[r2SCAN] CN₂NbV₂ (space group Amm2, #38): enthalpy of formation = -0.92 eV atom⁻¹
[SOGGA] CdHgZn2Se4 (space group R3m): enthalpy of formation = -0.45 eV atom⁻¹
[r2SCAN] HgMg₂SeTe₃Zn (space group Amm2, #38): enthalpy of formation = -0.75 eV atom⁻¹
[HSE06] Si4GeSn3 (space group Cmm2): enthalpy of formation = 0.14 eV atom⁻¹
[r2SCAN] BaLa₂Se₄ (space group Fd3̄m, #227): enthalpy of formation = -2.28 eV atom⁻¹
[r2SCAN] CHfN₃V₃ (space group I4mm, #107): enthalpy of formation = -1.13 eV atom⁻¹
[r2SCAN] AsBiCs₂Ga₂O (space group Cm, #8): enthalpy of formation = -0.86 eV atom⁻¹
[r2SCAN+SOC] AsGa₆N₂P₂Sb (space group P1, #1) (remark: doubtful: it includes the strain energy of another functional's geometry): enthalpy of formation = -0.28 eV atom⁻¹